Simulation summary

ordered K0.5Na0.5ReO4 (No. 12) by r2SCAN → E(VB) − E(VB−1) 0.00 eV
LaTlI (No. 166) by r2SCAN+rVV10 → E(VB) − E(VB−1) 0.31 eV
C12H14N10O (P-1) by r2SCAN+rVV10 → E(VB) − E(VB−1) 0.00 eV
Y2Se3O9 (No. 2) by r2SCAN → E(VB) − E(VB−1) 0.05 eV
LaScB2O6 (No. 148) by r2SCAN → E(VB) − E(VB−1) 0.19 eV
double perovskite MoCaSr2O6 by r2SCAN → E(VB) − E(VB−1) 0.00 eV
V2AlTlO8 (No. 12) by r2SCAN → E(VB) − E(VB−1) 0.31 eV
Cs2RbGaO3 (C2/m) by r2SCAN → E(VB) − E(VB−1) 0.02 eV
BaSb2Te4 (No. 43) by r2SCAN+rVV10 → E(VB) − E(VB−1) 0.11 eV
AlZnBa2F9 (No. 62) by r2SCAN → E(VB) − E(VB−1) 0.00 eV
K2PF6Br (No. 12) by r2SCAN → E(VB) − E(VB−1) 0.00 eV
Ca2KBr5 (No. 71) by r2SCAN+rVV10 → E(VB) − E(VB−1) 0.09 eV
SnHfO4 (No. 119) by r2SCAN → E(VB) − E(VB−1) 0.09 eV
P2Se (Cm) by r2SCAN+rVV10 → E(VB) − E(VB−1) 0.83 eV
C48H26S2 (No. 5) by r2SCAN+rVV10 → E(VB) − E(VB−1) 0.06 eV
Sr2NBr (No. 166) by r2SCAN → E(VB) − E(VB−1) 0.00 eV